First-principles data

DFT-r2SCAN predicts that SrCa₂YS₄ (P2/m, no. 10) has a Drude plasma frequency of 3.46 eV, a root-mean-square Fermi velocity of 6.75 ×10⁵ m/s, a ρλ of 28.0 ×10⁻¹⁶ Ω m², a ħω_p,min of 3.23 eV, a largest principal plasma frequency of 3.70 eV and a resistivity–mean free path product along the best axis of 25.4 ×10⁻¹⁶ Ω m².